Computed values

When Au single atom on freestanding 1H-MoS2 (monolayer) with a 21.8° tilt grain boundary of 5-7 dislocation cores and Mo-Mo bonds (at the energy maximum along the penetration reaction coordinate) is calculated with r2SCAN+rVV10, the atom–sheet distance, measured from the sheet's mid-plane is 0.00 angstrom, the QB(Au) is -0.33 e, the local magnetic moment on the Au atom from Hirshfeld partitioning is 0.13 Bohr magnetons, the total spin moment of the cell is 1 Bohr magnetons, the shortest Au–S interatomic distance is 2.48 angstrom and the shortest Au–Mo interatomic distance is 2.51 angstrom.